Calculated properties

## FePd2Cu2 intermetallic (space group C2/m, monoclinic)
r2SCAN results
average volume per atom: 13 Å3/atom